{"compound": "amorphous SiO2 with 4.1 OH per nm²", "system": "reaction O-[C8H11O2Si]* + MoO2Cl2 → O-MoOCl2(O[C8H11O2Si])* at a full inhibitor layer of trimethoxy(phenyl)silane (bound by SiPh(OMe)3 + H* → SiC8H11O2* + CH4O; 2.1 per nm²), 1.45 nm² cell", "method": "optB88-vdW//r²SCAN+rVV10", "remark": "not checked against measurements; one patch of a glass that a learned potential made; the slab has a lower form", "apparent activation energy relative to the separated reactants [eV]": 0.63, "activation barrier relative to the adsorbed state [eV]": 1.29, "reaction energy from the separated reactants to the adsorbed products [eV]": -0.78}